DFT results

We ran r²SCAN with HSE06 band edges on an aluminum-on-germanium substitution in trigonal ordered Ge0.75Si0.25O2 [P3221, trigonal] (Wyckoff site 3a, x = 0.27, y = 0, z = 2/3) (remark: further charges may be stable) and found that its emission linewidth at 300 K for electron capture by the 0 charge state is 0.81 eV.
We ran HSE06 on an aluminum monovacancy in MgAl2O4 spinel and found that its emission linewidth at 300 K for electron capture by the -2 charge state is 0.79 eV.
When a nitrogen-on-oxygen substitution in rhombohedral LaSb5O12 [R-3m, rhombohedral] (Wyck. 18h, x/a = 0.13, y/b = 0.87, z/c = 0.72) is calculated with r²SCAN with HSE06 band edges, the emission linewidth at 300 K for electron capture by the 0 charge state is 0.60 eV.
When interstitial S in Zn4Se3S [P-43m] is calculated with r²SCAN with HSE06 band edges, the emission linewidth at 300 K for electron capture by the +1 charge state is 0.33 eV.
When an antimony monovacancy in cubic ordered AlSb0.75As0.25 [P-43m, cubic] is calculated with r²SCAN+rVV10 with HSE06 band edges (remark: further charges may be stable), the emission linewidth at 300 K for electron capture by the +1 charge state is 0.35 eV.
When a tantalum-on-hafnium substitution in monoclinic HfI4 [C2/c, monoclinic] is calculated with r²SCAN+rVV10 with HSE06 band edges, the emission linewidth at 300 K for electron capture by the +1 charge state is 0.24 eV.
We ran r²SCAN with HSE06 band edges on a silicon vacancy in open-framework Si (Si24) (8f (0, 0.03, 0.09)) (remark: In silicon so small a cell misses the pairing of the vacancy's bonds, so +1 comes out stable, which it isn't, and in r2SCAN the levels were 0.4 eV off) and found that its PL FWHM (300 K, hole capture, initial charge -1) is 0.19 eV.
When a cobalt interstitial defect in rhombohedral Pb2ZrTiO6 [R3m, rhombohedral] is calculated with DD-RSH-CAM (remark: further charges may be stable), the emission linewidth at 300 K for electron capture by the +3 charge state is 0.61 eV.